First-principles data

Within r2SCAN+rVV10, Cs3Rb3CaCl8 [No. 166] is found to have an average volume per atom of 39 Å3/atom.
Mg2B24C [No. 118] was studied in r2SCAN, where its average volume per atom equals 8 Å3/atom.